Computed values

| Compound | Space group | Theory | Result |
|---|---|---|---|
| LiCeOSe | P4/nmm | DFT-r2SCAN | net spin moment 0.00 μ_B/atom |
| orthorhombic YCoAl$_2$ | No. 63 | DFT-r2SCAN | σ$_{abs}$/V for a small spherical nanoparticle in water at λ = 400–700 nm 16 μm²/μm³; σ$_{abs}$/V for a small spherical nanoparticle in water at λ = 700–1350 nm 6.1 μm²/μm³ |
| monoclinic FeNpO$_4$ | No. 14 | r2SCAN+U | formation energy per atom -2.45 eV per atom |
| orthorhombic La$_2$Mg$_4$PtAu | No. 38 | DFT-r2SCAN | σ$_{abs}$/V for a small spherical nanoparticle in water at λ = 400–700 nm 20 μm²/μm³; σ$_{abs}$/V for a small spherical nanoparticle in water at λ = 700–1350 nm 5.3 μm²/μm³ |